- an adlayer of atomic N on Rh(211), 1.07 nm² cell: optB88-vdW//rev-vdW-DF2 average formation energy per adsorbate with respect to N2 gas, 0.9 adsorbates/nm² -0.58 eV, average formation energy per adsorbate with respect to N2 gas, 3.7 adsorbates/nm² -0.37 eV, average formation energy per adsorbate with respect to N2 gas, 5.6 adsorbates/nm² -0.22 eV, average formation energy per adsorbate with respect to N2 gas, 7.5 adsorbates/nm² -0.08 eV
- isolated neutral Cr–Se diatomic system, lowest electronic state found, classical scattering, repulsive part of the potential, vs. center-of-mass energy: scalar-relativistic LDA (remark: not checked against measurements) diffusion cross-section Q⁽¹⁾ at E = 100 eV 3.75 Å², diffusion cross-section Q⁽¹⁾ at E = 300 eV 2.33 Å², diffusion cross-section Q⁽¹⁾ at E = 1000 eV 1.20 Å², diffusion cross-section Q⁽¹⁾ at E = 3000 eV 0.599 Å²
- InGaZnO4 (indium gallium zinc oxide) in P2/m, No. 10, defect pair of a silicon substitutional on gallium and a silicon substitutional on gallium (SiGa–SiGa), Ga and Zn ordered in rows, charge +2, Ci but nearly C2h symmetry, atom: one of the defect's two Si, with 4 O as neighbours: r2SCAN meta-GGA on-site force constant along the stiffest axis (all other atoms fixed) 46.1 eV/Å², on-site force constant along the intermediate principal axis (all other atoms fixed) 41.3 eV/Å², lowest eigenvalue of the single-atom Hessian (all other atoms frozen) 33.9 eV/Å²
- H2 dissociation (H2* → 2 H*) on Mo(110) with 1.8 preadsorbed CH2CHCH2 per nm², cell cross-section 1.12 nm^2: harmonic transition-state theory on optB88-vdW//rev-vdW-DF2 (remark: the same calculation in rev-vdW-DF2 missed its lab check on clean surfaces' barriers) log10 of the backward rate constant in site⁻¹ s⁻¹ at 300 °C and unit coverages 4.0, log10 of the reactive sticking probability at 300 °C, assuming no blocking by the layer 0.0
- Ta(NtBu)(NEt2)3 adsorbed on β-Si3N4(0001) with 6.0 F and 6.0 NH per nm², coverage 0.67 × 10¹⁴ cm⁻², molecular state: RPBE-D3//r²SCAN+rVV10 (remark: not checked against measurements) adsorption energy (negative if bound) -0.87 eV
- gaseous Rh(CO)3(NO)⁺, doublet, cation of: tricarbonyl(nitrosyl)rhodium: ωB97X-D3(BJ) highest CO ligand spin population (Hirshfeld) 0.02, Hirshfeld spin population on the nitrosyl ligand 0.87
- cleavage of fluorine from surface-bound MoF6, with MoF5 and F both staying adsorbed, on tetragonal MoSi2(112) terminated by silicon: RPBE//rev-vdW-DF2 (remark: this method puts whole depositions too far uphill) surface reaction energy ΔE, each adsorbate in its own cell -0.88 eV
- the product complex of the gas-phase abstraction TaF5 + SiH3 → TaF4 + SiH3F, doublet: r²SCAN-D4//ωB97X-D3(BJ) (remark: not checked against measurements; strong spin-orbit coupling is left out) 298 K enthalpy referenced to the isolated reactants -54.6 kJ mol⁻¹
- W(110) (clean surface), reaction HfCp(NMe2)3 → C11H22HfN3* + H* (by C-H scission; HfCp(NMe2)3 = (cyclopentadienyl)tris(dimethylamido)hafnium) at a full inhibitor layer of diethyl sulfide (bound by Et2S → C2H5S* + C2H5*; 2.7 per nm²), less one molecule per cell,, simulation cell cross-section 1.48 nm²: r²SCAN+rVV10 (remark: not checked against measurements; an unconfirmed saddle; the inhibitors move aside, over an unknown barrier) apparent activation energy relative to the separated reactants -0.73 eV, ΔE‡ (from the adsorbed state) 0.37 eV, TS energy on the inhibited surface relative to that on the uninhibited surface, each at its best site 2.49 eV
- Er-substituted rutile TiO2 (12-f.u. supercell, 2 Er_Ti, 1 oxygen vacancy), energetically most favorable arrangement found, stress-free (P1), referred to the ideal rutile cell with a ≤ b: DFT-LDA (remark: not checked against measurements; the rutile cell can't hold a distortion that may lower it; functionals disagree on whether it's polar; the cell is polar, so this may be a frozen ferroelectric's response; undoped rutile TiO2 comes out much too soft; includes local shifts around the defects) ionic dipole moment per unit volume from formal charges 9.0 μC cm⁻²
- InP (space group F-43m) doped with 6.1×10²⁰ cm⁻³ Ge occupying 3.12% of the P sublattice, periodically repeated neutral impurity, at the pure host's r2SCAN+rVV10 lattice constants, SOC not included: TASK on r²SCAN geometries (remark: the same calculation in HSE06 missed its lab check) blue shift of the absorption edge 0.167 eV
- wurtzite AlN with 4.17% Lu on the cation sublattice, fully relaxed, single Al46Lu2N48 SQS: r²SCAN+rVV10 (remark: this method missed its lab check) kt² 7.7 %
- Cu2O(100) with 5.6 bridging OH per nm² (a model of copper's native oxide), reaction HfCp2Cl2 → Hf(C5H5)2Cl* + Cl* (HfCp2Cl2 = dichlorobis(cyclopentadienyl)hafnium), 1.43 nm² cell, gas at 10 Pa: transition-state theory on r²SCAN+rVV10 (remark: this method missed its lab check on sticking probabilities; the product can fall back, so it assumes a further step that takes 1 s; with estimated vibrations) log10 of the site-normalised net rate (s⁻¹) at 150 °C, parallel reactions not considered -0.7, log10 of the site-normalised net rate (s⁻¹) at 250 °C, parallel reactions not considered -3.3, log10 of the site-normalised net rate (s⁻¹) at 350 °C, parallel reactions not considered -5.1, log10 of the site-normalised net rate (s⁻¹) at 450 °C, parallel reactions not considered -6.5
- wurtzite AlN with Ga on 50% of the cation sites, stress-free, one quasi-random Al24Ga24N48 cell: r2SCAN meta-GGA ε11^S (static, ⊥ c) 8.65, static dielectric constant parallel to c at constant strain, ε∥^S 9.78
- HfO2(-111) (monoclinic, clean surface), N atom (in C6H18HfN3; bonded to 2 C and Hf) of the adsorbed product of the step Hf(NMe2)4 → Hf(NMe2)3* + NMe2*, surface concentration Γ = 0.76 nm⁻²: r²SCAN ΔSCF on r²SCAN+rVV10 geometries (remark: its lab check passed, but had no case like this; the product may have lower forms) N 1s binding energy (referenced to the vacuum level of the adsorbate-free surface, calibrated to one measured line) 402.97 eV
- reaction Ti(CH3CH(CH3)O)3(NH)* → Ti(CH3CH(CH3)O)3* + NH* on N/Ti-terminated TiN(100): RPBE//rev-vdW-DF2 (remark: this method puts whole depositions too far uphill) surface reaction energy ΔE, each adsorbate in its own cell 1.00 eV
- amorphous SiO2 functionalized with Si-CH3 at 4.1 groups per nm², etch step (*O)3Si(CH3) + HF(g) + NH3(g) → (*O)2SiF(CH3) + *OH + NH3(g) (HF breaking the Si-O back bond, with NH3 as the proton's relay), initial coordination shell of the reacting Si: 3 O at 1.61, 1.64 and 1.66 Å plus 1 C at 1.84 Å, scissile bond 1.66 Å, supercell area 1.45 nm²: HSE06-D3(BJ)//r²SCAN+rVV10 (remark: one patch of a glass that a learned potential made; one site of one small amorphous model) calculated gap between the highest occupied and lowest unoccupied levels of the thin slab before reaction, including surface states 6.96 eV, vacuum-referenced highest occupied eigenvalue of the slab prior to the step -7.94 eV, vacuum-referenced lowest unoccupied eigenvalue of the slab prior to the step -0.98 eV
- tungstenite (tungsten disulphide) in P6_3/mmc, No. 194, cadmium substitutional on tungsten (CdW): r²SCAN+rVV10 (remark: this charge state isn't settled) net atomic charge of Cd from Bader analysis, defect charge state 0 0.89 e, net atomic charge of Cd from Bader analysis, defect charge state -2 0.92 e
- rutile cell of 8 TiO2 formula units in which 1 Er and 1 Ta occupy Ti sites, stress-free Cm structure, most stable atomic arrangement found: DD-PBE0 on r²SCAN+rVV10 geometries (remark: not checked against measurements; 4f levels left out) calculated electronic band gap 3.40 eV
- isolated neutral Si–W diatomic system, different orbitals for different spins, lowest state found: scalar-relativistic PBE0 (remark: unlike r2SCAN's) N↑ − N↓ at 1 Å separation 0.00
- gaseous ClF5, name: chlorine pentafluoride: ωB97M-V//ωB97X-D3(BJ) (remark: not checked against measurements; spin-contaminated) negative-ion vertical detachment energy 6.19 eV
- the reaction Al(C2H5)2(EtCp)* → Al(C2H5)2* + (EtCp)* on Al/Ir-terminated IrAl(110): r²SCAN+rVV10//rev-vdW-DF2 (remark: the same calculation in rev-vdW-DF2 missed its lab check) activation energy (Ea) relative to the adsorbed reactant state 0.81 eV, ETS − E(gas-phase reactant) -3.15 eV
- freestanding Hf0.5Zr0.5O2 membrane with (011) faces and 7 cation layers, derived from the antipolar orthorhombic Pbca polymorph, clean slab, Hf and Zr on alternating planes, indexed to a 10.0 × 5.2 × 5.1 Å bulk cell: r²SCAN+rVV10 (remark: not checked against measurements) avg. cation Bader charge, cation layer no. 1 from higher-vacuum-level surface 2.58 e, avg. cation Bader charge, cation layer no. 2 from higher-vacuum-level surface 2.64 e, avg. cation Bader charge, cation layer no. 3 from higher-vacuum-level surface 2.67 e, avg. cation Bader charge, cation layer no. 4 from higher-vacuum-level surface 2.67 e, avg. cation Bader charge, cation layer no. 5 from higher-vacuum-level surface 2.67 e, avg. cation Bader charge, cation layer no. 6 from higher-vacuum-level surface 2.65 e
- Cl elimination from adsorbed cyclo[C(CH2CH3)(SiCl)CHCHCHCH] to adsorbed cyclo[C(CH2CH3)(Si)CHCHCHCH] plus adsorbed Cl on the Si-terminated CoSi2(111) surface: r²SCAN+rVV10//rev-vdW-DF2 (remark: not checked against measurements) surface reaction energy ΔE, each adsorbate in its own cell -0.13 eV